DFT results

With DFT-PBEsol, we obtain for CaSrSn2O6 (P4/mmm) a theoretical E_g of 1.5 eV.